Computed values

| compound | symmetry | case | functional | remark | result |
|---|---|---|---|---|---|
| In$_{3}$Se$_{2}$S | P3m1, trigonal | neutral selenium vacancy (V$_\text{Se}$) (site 1 of 4), 48-atom cell, from the pure elements | r2SCAN+D3(BJ)-ATM | - | formation energy 2.6 eV |
| YAgSSe | R$\bar{3}$m, rhombohedral | - | HISS | - | calculated band gap 2.8 eV |
| LiTl2TiCl6 | R-3 | (10-10) surface, 4.0 Å film | DFT-r2SCAN | - | largest spin moment on one atom 0.833 μB |
| Y$_{2}$PtN$_{2}$ | I4/mmm, tetragonal | carbon incorporated on the nitrogen sublattice (C$_\text{N}$), 1 in 10 | DFT-r2SCAN | - | substitution energy 3.0 eV |
| Mn$_{4}$FeNi$_{5}$ | P4/mmm, tetragonal | (101) surface, 10.7 Å film | DFT-PBEsol | - | work function 4.1 eV |
| ZrNiSi | P4/nmm, tetragonal | (001) surface, 12.7 Å film | DFT (LDA) | - | work function 3.3 eV |
| Pd$_{5}$Cu$_{4}$ | I4/mmm, tetragonal | (101) surface, 13.4 Å film | DFT-r2SCAN | - | mean distance to the nearest neighbour 2.579 Å; distance between the film's outermost nuclei 12.13 Å; shortest distance between two atoms 2.495 Å |
| MnFeAl | I4mm, tetragonal | - | DFT-HSE06 | - | net magnetic moment 1.9 μB per atom |
| ordered Hf$_{0.2}$Ti$_{0.8}$C | R$\bar{3}$m, rhombohedral | zirconium incorporated on the hafnium sublattice (Zr$_\text{Hf}$), 1 in 4 | DFT-HSE06 | - | substitution energy 0.2 eV |
| TiMoReS$_{6}$ | - | neutral antisite molybdenum on the sulfur sublattice (Mo$_\text{S}$) (next to 2 Mo and 1 Ti) in a sheet, 27-atom cell | r2SCAN+SOC | - | density of states within about 0.4 eV of the Fermi level 0.205 states/eV per atom |
| K$_{2}$RuBr$_{6}$ | C2/m, monoclinic | (001) surface, 11.8 Å film | r2SCAN+D3(BJ) | - | surface energy 0.2 J/m² |
| ordered In$_{0.875}$Ga$_{0.125}$P$_{0.75}$Sb$_{0.25}$ | Cm, monoclinic | neutral indium vacancy (V$_\text{In}$) (site 2 of 5), 32-atom cell, from the pure elements | DFT (LDA) | doubtful: it includes the strain energy of another functional's geometry | formation energy 3.0 eV |
| ordered Hf$_{0.25}$Zr$_{0.75}$Sb$_{0.5}$As$_{0.5}$ | P3m1, trigonal | neutral zirconium vacancy (V$_\text{Zr}$) (site 2 of 3), 32-atom cell | rev-vdW-DF2 | - | density of states within about 0.4 eV of the Fermi level 0.459 states/eV per atom |
| ScAlGa2Nb4O16 | P1 | - | DFT-r2SCAN | - | formation energy -2.9 eV per atom |
| TaW4 | I4/m | (100) surface, 17.8 Å film | DFT-PBEsol | - | surface energy 3.9 J/m² |
| Ti$_{2}$GeN | P6$_{3}$/mmc, hexagonal | - | DFT-PBEsol | - | bulk modulus 181 GPa |